DFT results

When the reaction Hf(NMe2)4 → HfC8H24N4(H)* (in which the surface's O-H bond parts, with what it took from the surface in brackets; Hf(NMe2)4 = tetrakis(dimethylamido)hafnium) at a full inhibitor layer of FC6H4NH2 (bound by FC6H4NH2 + OH* → C6H5NF* + H2O; 3.3 per nm²) on amorphous HfO2 with 6.7 OH per nm² (1.19 nm² cell) is calculated with ωB97M-V//r2SCAN+rVV10 (remark: not checked against measurements; one patch of a glass that a learned potential made), the ETS relative to the separated reactants is -0.53 eV, the surface reaction barrier starting from the adsorbed state is 0.41 eV and the ΔE, separated reactants → adsorbed products is -0.89 eV.